First-principles data

orthorhombic La5IrSn2 (Pbam); r²SCAN; average volume per atom 32.3 A^3/atom
hexagonal Mg10Ag3Au3 (P-62m); r²SCAN; bare Drude plasma energy 5.18 eV; minimum unscreened ħω_p over polarizations 4.74 eV; lowest bulk plasmon energy 9.31 eV; LSPR quality factor −ε′/ε″ (λ = 633 nm) 1.8; solar-weighted absorptance of an optically thick sample 16 %; daylight transmittance of a 10 nm film 26 %
NiAu2F8 (C2); r2SCAN+U+rVV10 shifted to the HSE06 gap; refractive index at 589 nm normal to the ab plane 1.56; refractive index for 589 nm light polarised parallel to the b-axis 1.85; refractive index at 589 nm for light polarized along a 1.89
Y3Pd3Ga (C2/m); r²SCAN; Im ε_inter at ħω = 3 eV 9.1; Im ε_inter at ħω = 5 eV 6.4